Computed values

At the Stillinger-Weber (force field) level, Zn5S4Se (space group I-4) shows a lowest q = 0 optical phonon frequency ν_opt (minus sign if imaginary) of 116.6 cm-1.